ZrTiFe4Zn40 in F-43m, #216; PBEsol; density of states within about 0.4 eV of the Fermi level 0.316 states/eV per atom; shear modulus (Hill average) 65.74 GPa; Young's modulus (Hill average) 165.9 GPa; highest zone-centre vibration of the computed cell 351.4 cm⁻¹; energy of mixing from ZrFe2Zn20 and TiFe2Zn20 in the Fd-3m structure -0.090 meV/atom; Poisson's ratio (Hill average) 0.262
CoNi7Si2Ge2 in Pm, #6; WC; density of states within about 0.4 eV of the Fermi level 0.458 states/eV per atom
Ir4Al3Sn3 in P2/m; HSE06; volume 17.4 Å³/atom
NiAl12 in Im-3, #204, (001)-oriented surface, t_film = 11.2 Å; r²SCAN; mean distance to the nearest neighbour 2.648 Å; distance between the film's outermost nuclei 10.21 Å; shortest distance between two atoms 2.521 Å
Sc3Hf3Ti2N8 in R-3m, #166; r²SCAN; density 8.270 g/cm³; mean distance to the nearest neighbour 2.217 Å; lattice constant a 6.294 Å; lattice constant c 15.42 Å; mean distance from Hf to its 6 nearest neighbours 2.209 Å; mean distance from Ti to its 6 nearest neighbours 2.225 Å
AgRhF4 in P21/c, #14, Co replacing Rh, 1/4 substitution; r²SCAN; lattice constant a 5.914 Å; lattice constant b 5.017 Å; lattice constant c 5.283 Å; mean distance from the doped site to its 6 nearest neighbours 1.960 Å; change in volume per atom -1.094 %
Sr2Bi2O2Te3 in C2/m, #12; vdW-DF2; electron effective mass 0.34 m_e
Pd5Se4 in P21/c, #14, (010)-oriented surface, t_film = 9.2 Å; r²SCAN; density of states within about 0.2 eV of the Fermi level 0.478 states/eV per atom
HfFe2Ge in Fm-3m, #225, (110)-oriented surface, t_film = 4.2 Å; r²SCAN; largest spin moment on one atom 2.506 μB
Y3NiGa3Si2 in P-62m, #189, (10-10)-oriented surface, t_film = 11.8 Å; r2SCAN+rVV10; density of states within about 0.2 eV of the Fermi level 0.297 states/eV per atom
RuSnSe in P21/c, #14, (100)-oriented surface, t_film = 11.8 Å; MS1; ionization potential 3.94 eV
MnCo5Zn2 in I4/mmm, #139; r²SCAN (remark: without LO-TO splitting); highest zone-center phonon 297 cm-1
Fe2RuSn3 in Imma, #74; PBEsol; mean distance from Ru to its 10 nearest neighbours 2.691 Å
BaPt2CuGa4 in R-3m, #166, (10-10)-oriented surface, t_film = 4.9 Å; rev-vdW-DF2 (remark: doubtful); density of states within about 0.2 eV of the Fermi level 0.417 states/eV per atom
MgHgZn2Se4 in Cm, #8; SevenNet-l3i5 (machine-learned potential); formation energy -0.69 eV/atom
Ca2Pd3AuAl4 in P-4m2, Zr substituting for Ca, 1 in 8; HSE06; density of states within about 0.4 eV of the Fermi level 0.432 states/eV per atom